Crystal  Space group  Method  Enthalpy of formation [eV per atom]
hexagonal intermetallic Ti<sub>2</sub>MnFe<sub>3</sub>  P6<sub>3</sub>/mmc, no. 194  r²SCAN  -0.18
TcOs  P-6m2  r²SCAN  -0.09
hexagonal intermetallic BaCu<sub>2</sub>Zn<sub>3</sub>  P6/mmm, no. 191  r²SCAN  -0.10
trigonal Ir1 Se1 Te1  P3m1, no. 156  r2SCAN+rVV10  -0.29